Calculated properties

Ba3Cu2O5 (010) surface (Immm, orthorhombic), 4.0 Å thick film; WC; ionisation energy 2.89 eV
ordered In0.75Al0.25P0.5As0.5 (C2, monoclinic), neutral P_In center (site 2 of 2), 32-atom simulation cell, with respect to the elemental phases; DFT-HSE06 (remark: doubtful: it includes the strain energy of another functional's geometry); defect formation enthalpy ΔH_f 2.82 eV
Sr2YAg2 (P4/mbm, tetragonal), Au_Ag center, 1-in-12 replacement; DFT-r2SCAN; mean density of states in a window of roughly ±0.4 eV centred on E_F 0.828 states/eV per atom
4H-barium ruthenate (P6_3/mmc, hexagonal), Ca_Ba center (site 1 of 2), 1-in-8 replacement; PET-MAD-S 1.6 (machine-learned potential); energy of substitution 0.84 eV
Zr6TiC7 (R-3m, rhombohedral), neutral Vac_C center (site 3 of 4), 42-atom supercell; SG4; mean density of states in a window of roughly ±0.4 eV centred on E_F 0.178 states/eV per atom
Ba2HgAsBi (Cmc21), (100) surface, 9.6 Å film; SevenNet-l3i5+D3(BJ) (machine-learned potential); surface energy γ 0.55 J/m2
LiScIrSb (F-43m), (110) surface, 6.8 Å film; r2SCAN+D3(BJ)-ATM; surface energy γ 1.36 J/m2
CeCuAl (P-62m, hexagonal); rMS-RPBEl (remark: doubtful); mean atomic volume 19.7 Å^3/atom